DFT results

crystal & space group & system & theory & remark & result \\
\hline
IrPTe & P213 & - & SG4 & - & mean clamped-ion dielectric constant 17.93; polarization-averaged long-wavelength refractive index 4.234; linear birefringence (e-ray index minus o-ray index) 0.000 \\
Pb₂TaRuO₆ & R3̄ & (112̄0) surface plane, 5.6 Å thin film & DFT (PBEsol) & - & CBM depth below vacuum 3.97 eV \\
BaSrF₂ & R3̄m & (112̄0) surface plane, 11.0 Å thin film & DFT-LDA & - & DOS within ~0.2 eV of EF 0.315 states/eV per atom \\
ZnCdSn₂O₆ & R32 & - & DFT (PBEsol) & - & optical transition energy (median) 7.684 eV; hole conductivity effective mass (directional harmonic mean) 1.618 m_0 \\
Ag2Te2Se & C2/m & (001) surface, 17.1 Å film & DFT (PBEsol) & - & work function Φ 5.29 eV \\
Nb15Rh & Pm-3m & - & HISS & - & DOS within ~0.4 eV of EF 0.961 states/eV per atom \\
Ca₄PdAg & P4/mmm & neutral vacancy on the palladium sublattice, 24-atom simulation cell, with respect to the elemental phases & revTPSS & doubtful: it includes the strain energy of another functional's geometry & energy of formation 1.53 eV \\
Sr₂MgZn & - & (110) thin film, slab thickness of about 8 Å & DFT (PBEsol) & - & calculated bandgap energy 0.00 eV \\
Ca2CuF8 & C2/m & - & HSE12 & - & maximum atom-resolved spin moment 0.600 μB \\
Au₂AgAl & P4/mmm & (110) surface plane, 4.4 Å thin film & HSE06 hybrid DFT & doubtful: it includes the strain energy of another functional's geometry & surface formation energy 0.93 J/m^2 \\
Sc₂MnCo₂Al & C2/m & - & PET-OMat-S (machine-learned potential) & - & volume per atom 14.7 A^3/atom \\
Ti₃MoCu₂ & P4/mmm & (110) surface plane, 6.7 Å thin film & HSE06 hybrid DFT & - & calculated bandgap energy 0.00 eV \\
HfWSi & Pnma & substitutional nickel on the silicon site, 1 in every 8 substituted & N12 & doubtful: it includes the strain energy of another functional's geometry & substitution energy E_sub 1.78 eV \\
CdZn₂STe₂ & I4̄m2 & (100) surface plane, 6.3 Å thin film & r²SCAN+D3(BJ)-ATM & - & CBM depth below vacuum 3.83 eV \\
EuPd₃ & - & (111) thin film, ~7 Å thick, outermost Eu replaced by La & r2SCAN meta-GGA & - & work function Φ 3.45 eV \\
PtPdS₄ & P2₁/c & - & LAK & - & calculated max. energy gap near EF 0.666 eV; calculated energy of the lowest unoccupied state relative to the highest occupied state 0.666 eV \\
Pd₂NiTe₄ & C2/m & substitutional indium on the palladium site, 1 in every 8 substituted & DFT (PBEsol) & - & DOS within ~0.4 eV of EF 0.555 states/eV per atom \\
CsNaCuP & P2₁/m & substitutional silicon on the phosphorus site, 1 in every 8 substituted & HSE06 hybrid DFT & doubtful & calculated max. energy gap near EF 0.751 eV \\
Mg₂ZnSb₂ & P3m1 & substitutional gallium on the zinc site, 1 in every 9 substituted & DFT-LDA & doubtful: it includes the strain energy of another functional's geometry & substitution energy E_sub 0.10 eV \\
SnGe₂ & I4₁/amd & (001) surface plane, 13.5 Å layer with hydrogen surface passivation & HSE06 hybrid DFT & - & CBM depth below vacuum 3.93 eV \\
SrHfV₂O₈ & P1̄ & neutral vacancy on the oxygen sublattice (site 2 of 3), calculated in a cell of 36 atoms & r2SCAN meta-GGA & doubtful: two programs disagree under PBEsol & cell spin magnetic moment 2 μB; maximum atom-resolved spin moment 1.264 μB \\
Cs2Zn2STe2 & C2/m & - & r²SCAN+D4 & - & formation energy per atom -1.01 eV atom⁻¹ \\
La6GaSn2 & P-62m & - & HSE06 hybrid DFT & - & calculated bandgap energy 0.00 eV \\
La4YCu5 & P4/mmm & - & HSE06 hybrid DFT & - & calculated bandgap energy 0.00 eV \\
SrMg4Ga2 & Cmmm & (100) surface, 6.8 Å film & DFT (PBEsol) & - & surface formation energy 0.92 J/m^2 \\
MgSc₄PtCu₂ & R3̄m & (101̄0) surface plane, 4.0 Å thin film & r²SCAN+D3(BJ)-ATM & - & DOS within ~0.2 eV of EF 1.150 states/eV per atom \\
SrBi₂S₄ & R3̄m & - & HSE06+D3(BJ) & - & calculated max. energy gap near EF 1.770 eV; calculated energy of the lowest unoccupied state relative to the highest occupied state 1.770 eV \\
MnZn2WO6 & R3 & neutral F interstitial, 40-atom cell & r²SCAN+rVV10 & not the ground state & cell spin magnetic moment 19 μB; maximum atom-resolved spin moment 4.335 μB \\
MgTiTa₂O₈ & C2 & neutral vacancy on the oxygen sublattice (next to 1 Ta and 1 Ti), calculated in a cell of 24 atoms & HSE06 hybrid DFT & - & calculated max. energy gap near EF 2.890 eV; calculated energy of the lowest unoccupied state relative to the highest occupied state 1.295 eV \\
GaMoO4F & P4/nmm & (001) surface, 8.0 Å film & HSE06 hybrid DFT & - & IP 9.15 eV \\
Ir₂RhCo₃ & P3m1 & (112̄0) surface plane, 5.3 Å thin film & vdW-DF-C09 & - & work function Φ 4.64 eV \\
MgSnSi₂O₆ & C2/c & (001) surface plane, 5.1 Å thin film & HSE06 hybrid DFT & - & IP 7.47 eV \\